DFT results

We ran PBEsol on triclinic C12H12Cl4N2Pt (space group #2) (remark: doubtful) and found that its mh* (harmonic average over directions) is 3.770 m_0.

We ran r2SCAN on Ca2ScAgS4 (space group P2/m) (-1.2% uniaxial strain along [100]) and found that its mh* (harmonic average over directions) is 0.602 m_0, its ΔE vs. the undeformed cell is 1.001 meV per atom and its longitudinal stress in uniaxial tension (+) or compression (−) is -1.198 GPa.

We ran LMBJ on orthorhombic YAlO3 (yttrium orthoaluminate) (space group #62) (remark: doubtful) and found that its mh* (harmonic average over directions) is 1.287 m_0.

When monoclinic Cs2Hg2Br2I3Cl (space group #6) is calculated with r2SCAN (remark: doubtful), the mh* (harmonic average over directions) is 1.925 m_0.

When monoclinic NaGaCr2O8 (space group #12) ((100) biaxial strain, ε∥ = +3.6%, ε⊥ = 0) is calculated with r2SCAN (remark: doubtful), the mh* (harmonic average over directions) is 2.116 m_0.

When monoclinic BaAsBS4 (space group #12) is calculated with r2SCAN (remark: doubtful), the mh* (harmonic average over directions) is 1.476 m_0.

We ran PBEsol on trigonal Ba2PbTe3 (space group #164) ((0001)-plane biaxial strain: -2%) and found that its mh* (harmonic average over directions) is 0.451 m_0, its ΔE vs. the undeformed cell is 4.611 meV per atom and its average in-plane stress (σxx + σyy)/2 (tensile > 0) is -0.932 GPa.

We ran r2SCAN on monoclinic ZrTiO4 (zirconium titanate) (space group #13) and found that its mh* (harmonic average over directions) is 1.754 m_0.